Calculated properties

Formula  Functional  Remark  Thermochemical threshold energy at 0 K [eV]
Cl-loss channel forming SCl⁻ in DEA to gaseous SCl$_2$  PBE0-D3(BJ)//ωB97X-D3(BJ)  not checked against measurements  0.25
gas-phase dissociative ionization e⁻ + SeEtCl → SeCl + C2H5⁺ + 2 e⁻  PBE0-D3(BJ)//ωB97X-D3(BJ)  not checked against measurements  10.71
the gas-phase ion-pair formation e⁻ + AlF(OH)2 → Al(OH)2⁺ + F⁻ + e⁻  PBE0-D3(BJ)//ωB97X-D3(BJ)  not checked against measurements; a structure keeps a stray imaginary mode  10.64
the gas-phase dissociative electron attachment e⁻ + SnMeF → SnMe + F⁻  ωB97M-V//ωB97X-D3(BJ)  not checked against measurements  1.75